(cyclopentadienyl)tris(dimethylamido)hafnium adsorbed on a full inhibitor layer of butylamine (bound by BuNH2 → C4H10N* + ½ H2; 2.5 per nm²) on clean Ru(0001) surface (A = 1.57 nm², P = 10 Pa) was studied in transition-state theory on rev-vdW-DF2//r²SCAN+rVV10 (remark: not checked against measurements; with estimated vibrations), where its log10 of the equilibrium fractional coverage by the intact molecule, ignoring reactions (250 °C) equals -9.1.